Within DFT-r2SCAN, tetragonal GdFeSi(001) in P4/nmm is found to have a surface energy of 0.87 J/m2. Within DFT-r2SCAN, cubic TiSiO4 in F-43m is found to have a volume of 20.5 Å³/atom. Within DFT-r2SCAN, MnTi7O8(SO4)8 in P1 is found to have a volume of 12.9 Å³/atom. Within DFT-r2SCAN, orthorhombic Cu9Al27BiAs17Se18(100) in Pmm2 (remark: may be polar) is found to have a surface energy of 0.68 J/m2. DyCuW2O8 in P-1 was studied in DFT-r2SCAN, where its volume equals 12.8 Å³/atom. Fe2Co3 in I4/mmm (double counting: fixed, kelvin: 600) was studied in r2SCAN+DMFT at 600 K with a fixed double counting, paramagnetic, where its paramagnet's gap by DMFT equals 0.0 eV, its paramagnet's largest lasting local moment along one axis by DMFT equals 2.30 μB and its largest instantaneous local moment along one axis by DMFT equals 2.61 μB. Within DFT-r2SCAN, orthorhombic Mg2Pt5Ge(201) in Pbam (remark: on (201), with the saddle 0.06 eV below the gas) is found to have a barrier to splitting gaseous H2O in r2SCAN of 0.00 eV. monoclinic Tl3Mo10O30 in C2/m was studied in DFT-r2SCAN, where its bulk modulus equals 51 GPa. orthorhombic ZnSiN2 in Pna2_1 (element: N) was studied in r2SCAN, initial state alone, where its mean initial-state estimate of the N 1s binding energy equals 394.21 eV and its range of the initial-state estimates of N 1s over the sites equals 0.12 eV. monoclinic Mg4Mo2O9(10-2) in C2/c was studied in DFT-r2SCAN, where its semilocal electron affinity equals 4.05 eV and its semilocal ionisation energy equals 4.50 eV. Within DFT-r2SCAN, hexagonal MnNiGe in P63/mmc is found to have a formation energy of -0.29 eV/atom. triclinic Ba7Ti20IrO36 in P1 was studied in r2SCAN+U, where its volume equals 12.5 Å³/atom. InNbO4 in P2/c was studied in a search for hops corrected in HSE06 (with a learned potential, which alone relaxed some or all structures), where its migration barrier for interstitial H in all three directions, by HSE06 equals 0.95 eV. monoclinic Ba16Mn7GaO32 in C2/m was studied in r2SCAN+U, where its density equals 6.36 g/cm³, its energy above competing phases equals 30 meV/atom and its states at Fermi level equals 0.29 per eV per atom. GeTe in Cmcm was studied in r2SCAN+D4, where its exfoliation energy equals 17.0 meV/Å². Ba5SrO6 in C2/m was studied in DFT-r2SCAN, where its shear modulus equals 39 GPa and its Young's modulus equals 101 GPa. tetragonal ZrTi2Ge(101) in P4_2/n was studied in DFT-r2SCAN, where its surface energy equals 1.85 J/m2. hexagonal InTi4N3 in P6_3/mmc was studied in DFT-r2SCAN, where its net magnetic moment equals 0.00 μB/atom. Within DFT-r2SCAN, triclinic Ca16CoSi7O32(010) in P1 is found to have a surface energy of 0.98 J/m2. Within r2SCAN+rVV10, monoclinic Bi4As3S(100) in Pm is found to have a surface energy of 0.40 J/m2. Sc3Pt2In3 in Cmcm was studied in DFT-r2SCAN, where its shear modulus equals 25 GPa and its Young's modulus equals 70 GPa. Within DFT-r2SCAN, hexagonal CaCd7O8 in P-6m2 is found to have a bulk modulus of 116 GPa. Within DFT-r2SCAN, orthorhombic V3GaN in Cmcm is found to have a flatness of the equilibrium shape of 1.097, a share of the equilibrium shape on its main form of face of 49 % and a mean surface energy of the equilibrium shape of 2.12 J/m². Within r2SCAN+U, LiNiSbO4 in P4122 is found to have a volume of 11.2 Å³/atom.